DFT results

Crystal & Space group & Theory & Result \\
\hline
tetragonal Ru$_3$MnTa$_2$ & P4/mmm & r2SCAN & V/N 15.3 Å3/atom \\
orthorhombic AgP$_2$O$_6$ & Cmcm & r2SCAN & magnetic moment per atom 0.00 μB per atom \\
triclinic Ni$_3$Fe$_4$P$_6$O$_{24}$ & P$\bar{1}$ & r2SCAN+U & average Ni Bader charge 1.44 e; average Fe Bader charge 2.03 e; average P Bader charge 3.89 e; average O Bader charge -1.49 e \\
monoclinic FeGe$_2$F$_6$ & C2/c & r2SCAN+U+rVV10 & 11 component of the elastic stiffness tensor in Voigt notation 44.8 GPa; 12 component of the elastic stiffness tensor in Voigt notation 22.1 GPa; 13 component of the elastic stiffness tensor in Voigt notation 18.3 GPa; 22 component of the elastic stiffness tensor in Voigt notation 55.8 GPa; 23 component of the elastic stiffness tensor in Voigt notation 23.1 GPa; 33 component of the elastic stiffness tensor in Voigt notation 52.1 GPa \\
tetragonal SnZn$_2$AuCa & I4mm & r2SCAN & plasma frequency ω$_p$ 5.82 eV; √⟨v_F²⟩ 8.54 ×10⁵ m/s; product of electrical resistivity ρ and carrier mean free path λ 13.0 ×10⁻¹⁶ Ω m²; ħω_p,min 5.43 eV; maximum plasma frequency 6.54 eV; product of bulk resistivity and mean free path (ρ$_{0λ}$) along the optimal axis 12.0 ×10⁻¹⁶ Ω m² \\
trigonal RuZnRbBr$_6$ & P312 & HSE06 & calculated lowest direct bandgap 1.78 eV \\
monoclinic ZnHg$_2$Cl$_6$ & C2/c & r2SCAN+rVV10 & average QTAIM atomic volume of Hg 21.4 Å^3; average QTAIM atomic volume of Zn 12.4 Å^3; average QTAIM atomic volume of Cl 30.0 Å^3 \\
SrBe(OH)4 & I41/acd & r2SCAN & electron density-of-states effective mass 0.52 m_e; conduction band effective density of states N$_c$ at room temperature 9.4e+18 per cm³; spacing of the two lowest CBs 1.61 eV; m$_h$ 3.1 m_e; valence-band density-of-states effective mass 3.7 m_e; effective density of states in the valence band at room temperature 1.8e+20 per cm³ \\